First-principles data

1. α-CaB<sub>2</sub>H<sub>8</sub> (Fddd, no. 70), neutral boron vacancy (V<sub>B</sub>), supercell of 44 atoms: r2SCAN average displacement of first-nearest-neighbor atoms away from the defect site -0.382 Å, maximum atomic displacement in the host lattice 1.928 Å
2. Y6FeSn2 (P-62m), (10-10) surface, 13.9 Å film: HSE06 computed band gap E<sub>g</sub> 0.00 eV
3. Pb3Mn3P2TeO14 (P321), neutral Pb vacancy, 46-atom cell, from the pure elements: PBEsol (remark: not the ground state) E<sub>f</sub> 1.31 eV
4. niobium vanadium oxide NbVO<sub>5</sub> (P4/nmm, no. 129), (100) slab, film thickness 6.8 Å: r2SCAN conduction band minimum below the vacuum level 5.24 eV